{"formula": "Al0.625In0.375As/InP0.8125As0.1875 heterojunction, strained to InP (001)", "xc": "HSE06 + SOC", "band offset CBM(InAs0.1875P0.8125) − CBM(In0.375Al0.625As) [eV]": -0.484, "band offset VBM(In0.375Al0.625As) − VBM(InAs0.1875P0.8125) [eV]": 0.040, "calculated E_g(Al0.625In0.375As) [eV]": 1.611, "calculated E_g(InP0.8125As0.1875) [eV]": 1.166}
{"formula": "Pm-3n Nb3Sn(111) on Pmn21 Ag3PS4(010)", "xc": "r²SCAN+rVV10", "shortest film–substrate distance [Å]": 2.39, "interface dipole Δ [eV]": -1.29}
{"formula": "ZrAl3 (001) grown on ZnSe2 (100)", "xc": "r²SCAN+rVV10", "shortest film–substrate distance [Å]": 2.44, "interface dipole Δ [eV]": -0.60}
{"formula": "Ba3SnO (110) grown on InS (100)", "xc": "r²SCAN+rVV10", "shortest film–substrate distance [Å]": 2.58, "interface dipole Δ [eV]": -4.31}